Simulation summary

r²SCAN run on Y3IrGa3(0 0 1) (space group C2/m, no. 12), Ga termination above Ir finished: surface relaxation Δz of the outer Ga atoms (relative to the slab center, outward positive) = 0.03 Å